First-principles data

Compound  Symmetry  Theory  Result
Ba2Ti3Ta4O18  P21/c  r²SCAN  conduction-band effective mass at 9° from the a axis 1.1 m_0; electron effective mass along [010] 2.4 m_0; electron effective mass me* at 9° from the (001) normal 2.7 m_0
RbCeCu2F8  I422  r2SCAN+U  avg. Bader vol. (Rb) 23.5 Å3; avg. Bader vol. (Ce) 16.4 Å3; avg. Bader vol. (Cu) 11.8 Å3; avg. Bader vol. (F) 14.7 Å3